{"formula": "V2NH", "sg": "R-3m", "xc": "DFT-r2SCAN", "formation energy per atom [eV atom⁻¹]": -0.9}
{"formula": "ZrNiP2", "sg": "P4/nmm", "xc": "DFT-r2SCAN", "formation energy per atom [eV atom⁻¹]": -1.0}
{"formula": "AuGaI4", "sg": "P2/c", "xc": "optB86b-vdW", "formation energy per atom [eV atom⁻¹]": -0.3}
{"formula": "Magnéli phase tetravanadium heptoxide", "observed": "formation enthalpy -631 kcal/mol (298 K)", "xc": "DFT-HSE06", "formation energy per atom [eV atom⁻¹]": -2.7}
{"formula": "Sr3Ta2O7", "sg": "I4/mmm", "xc": "DFT-r2SCAN", "formation energy per atom [eV atom⁻¹]": -3.1}
{"formula": "AgCd2InS4", "sg": "Cm", "xc": "r²SCAN+rVV10", "formation energy per atom [eV atom⁻¹]": -0.6}
{"formula": "SnTe", "sg": "Pnma", "observed": "SnTe (Fm-3m): formation enthalpy -60.7 kJ/mol (298 K)", "xc": "r²SCAN+rVV10", "formation energy per atom [eV atom⁻¹]": -0.3}
{"formula": "tetragonal CaCo2As2", "sg": "No. 139", "xc": "DFT-r2SCAN", "formation energy per atom [eV atom⁻¹]": -0.6}
{"formula": "SrTe2", "sg": "I4/mcm", "xc": "r²SCAN+U+rVV10", "formation energy per atom [eV atom⁻¹]": -1.3}
{"formula": "cubic Mg4TeS3", "sg": "No. 221", "xc": "DFT-r2SCAN", "formation energy per atom [eV atom⁻¹]": -1.4}
{"formula": "monoclinic NaLiFe2Sn4O12", "sg": "No. 5", "xc": "r²SCAN+U", "formation energy per atom [eV atom⁻¹]": -1.8}
{"formula": "tetragonal TiGa6", "sg": "No. 139", "xc": "DFT-r2SCAN", "formation energy per atom [eV atom⁻¹]": -0.2}